First-principles data

## ZnMgSr$_2$ in #99
r2SCAN+SOC results
ΔH$_f$: 0.0 eV atom⁻¹

## WHf in #227
PET-OMAD-S (machine-learned potential) results
volume: 18 A^3/atom

## Bi$_3$AuIn$_2$ in #8
MS1 results
density of states within about 0.2 eV of the Fermi energy: 0.470 states/eV per atom

## TiPdSn in F-43m, on the lattice of HfPdSn
GGA-PBEsol results
computed E$_g$^dir: 1.097 eV